First-principles data

According to DFT (PBEsol), rock-salt baria has a volume of 21 Å³/atom. At the DFT (PBEsol) level, the Co_Fe defect in collapsed tetragonal calcium iron arsenide (space group I4/mmm) (substitution level 1/10) shows a lattice constant a of 3.926 Å, a lattice constant c of 10.24 Å, a mean distance from the doped site to its 4 nearest neighbours of 2.299 Å and a change in volume per atom of -0.110 %. According to PBE+D3(BJ), a two-dimensional crystal of 2H-WSSe (space group P6_3mc) (3-layer slab) has a mean distance to the nearest neighbour of 2.453 Å, a height between the outermost atoms of 15.76 Å and a mean spacing of the layers of 6.248 Å. According to DFT-LDA, AuAg9In2 (space group P4/mmm) (remark: doubtful) has a density of states within about 0.4 eV of the Fermi level of 0.264 states/eV per atom. At the r2SCANh level, a neutral N vacancy in ScInN2 (space group R-3m) (28-atom cell) (remark: doubtful) shows a net spin moment of the cell of 0.500 μB and a largest spin moment on one atom of 0.022 μB. At the DFT (PBE) level, ZrTiSi2 (space group Pmn21) shows a formation energy of -0.8 eV/atom. According to HSE06@PBE, the (010) surface of In3Al2P3As2 (space group Cm) (8.2 Å film) has a calculated band gap of 2.0 eV. At the MACE-MPA-0+D3(BJ) (machine-learned potential) level, the O_i× defect in H2CdO2 (space group P-3m1) (biaxial ε_∥ = -1.6%, (0001) plane in the ordered lattice's basis, cell size 45 atoms, μ_i at pure-element values) shows a formation energy of 0.7 eV. At the DFT-LDA level, ordered Hf0.5Zr0.5O2 (space group I4_1/a) (remark: doubtful: it includes the strain energy of another functional's geometry) shows a formation energy of -3.9 eV/atom. According to r2SCAN+rVV10, Ti3ZrS2O6 (space group C2/m) (remark: doubtful: it includes the strain energy of another functional's geometry) has an energy of mixing from ZrTi3O8 and ZrTi3S8 in the Cmmm structure of 191.9 meV/atom. At the r2SCAN meta-GGA level, a (11-20) slab of Cd4RbAs3 (space group R-3m) (thickness t = 8.9 Å) shows an ionization energy of 4.3 eV. At the r2SCAN meta-GGA level, I substituting for Te (next to 4 Hg) in CdHg2Te3 (space group P3m1) (1 in 12) shows a lattice constant a of 4.700 Å, a lattice constant c of 11.41 Å, a mean distance from the doped site to its 4 nearest neighbours of 3.191 Å and a change in volume per atom of 2.628 %. According to r2SCAN+D3(BJ), the Vac_In× defect (next to 1 P and 3 Sb) in In5P2AsSb2 (space group Cm) (30-site supercell, all Δμ = 0 relative to the elemental phases) (remark: doubtful: it includes the strain energy of another functional's geometry) has a formation energy of 2.5 eV. According to DFT-LDA, AlGa3P3Sb (space group Pmm2) has a hole mass (harmonic mean over directions) of 0.173 m_e. According to DFT (PBE), a neutral Sc vacancy (site 1 of 3) in Sc3InAlN5 (space group Imm2) (30-atom cell, from the pure elements) has a formation energy of 8.4 eV. According to DFT (PBEsol), the Ga_Zn defect (site 4 of 5) in Zn5MgO6 (space group Cm) (substitution level 1/15) has a lattice constant a of 11.84 Å, a lattice constant b of 3.248 Å, a lattice constant c of 7.660 Å, a mean distance from the doped site to its 4 nearest neighbours of 1.883 Å and a change in volume per atom of 0.690 %. At the r2SCAN meta-GGA level, the Vac_Mo× defect in Cr3Si-type trimolybdenum silicide (32 atoms/cell) shows a density of states within about 0.4 eV of the Fermi level of 0.475 states/eV per atom. At the DFT (PBEsol) level, the N_O defect (3-fold site) in strontium tin oxide (space group Imma) (substitution level 1/24) (remark: doubtful: it includes the strain energy of another functional's geometry) shows a substitution energy of 5.1 eV. According to DFT-LDA, the Sb_Sn defect (site 3 of 4) in ordered SnS0.5Se1.5 (space group P2/m) (12.5% Sb substitution) (remark: doubtful) has a net spin moment of the cell of 0.326 μB and a largest spin moment on one atom of 0.045 μB. At the r2SCAN+D3(BJ) level, indium(II) telluride (space group R3m) (remark: doubtful) shows a mean electron effective mass of 0.27 m_e. Experiment gives InTe (tetragonal, I4/mcm) an electron mass of 0.09 m_e. According to PET-OMat-S (machine-learned potential), NbSiC2 (space group R3m) has a shear modulus (Hill average) of 78.80 GPa, a Young's modulus (Hill average) of 206.9 GPa, an elastic constant C11 of 323.8 GPa, an elastic constant C12 of 107.3 GPa, an elastic constant C13 of 105.2 GPa and an elastic constant C33 of 381.1 GPa. According to HSE06@PBE, a two-dimensional crystal of brucite MgH2O2 (2-layer slab) has an ionization energy of 5.9 eV. At the vdW-DF level, a (100) slab of VTaO4 (space group Cmmm) (thickness t = 6.6 Å) shows a density of states within about 0.2 eV of the Fermi level of 0.278 states/eV per atom, a spin polarisation near the Fermi level of 43.88 % and a largest spin moment on one atom of 1.506 μB. According to DFT (PBEsol), the Vac_Sn× defect in SnCdF6 (space group R-3) ((0001)-oriented, in-plane biaxial strain of +1.2%, supercell size 32 atoms) (remark: doubtful) has a net spin moment of the cell of 4 μB. According to DFT (PBE), the (110) surface of C (space group Fd-3m) (3.8 Å film, hydrogen-capped) has an ionization energy of 3.9 eV. At the DFT-LDA level, a (100)-oriented film of ordered Ti0.5Zr0.5 (t_film ≈ 8 Å, surface ∥ parent {11-20}_hex, Nb replacing the outermost Ti) shows a density of states within about 0.2 eV of the Fermi level of 1.384 states/eV per atom. At the PBE+D3(BJ) level, GaSbSe2Te (space group R3m) shows a volume of 25 Å³/atom. According to DFT (PBE), the Tl_Ge defect in a sheet of germanium(II) selenide (12.5% Tl substitution) (remark: doubtful) has a work function of 4.3 eV. According to DFT-LDA, a (100)-oriented film of tricopper silicide (thickness ≈ 7 Å, Zn substituted for the outermost Cu) has a density of states within about 0.2 eV of the Fermi level of 0.237 states/eV per atom. At the DFT (PBEsol) level, a (100) slab of NiTiSi2 (space group Pmn2_1) (thickness t = 3.8 Å) shows a mean distance to the nearest neighbour of 2.360 Å, a distance between the film's outermost nuclei of 2.265 Å and a shortest distance between two atoms of 2.274 Å. At the DFT (PBEsol) level, a (10-10) slab of hcp scandium (thickness t = 5.7 Å) shows a work function of 3.5 eV. In the lab, Sc (hcp, P63/mmc) shows a work function of 3.5 eV. At the DFT (PBEsol) level, a neutral S vacancy in Co3Sn2S2 (space group R-3m) (28-atom cell) shows a calculated gap between filled and empty levels of 0.000 eV.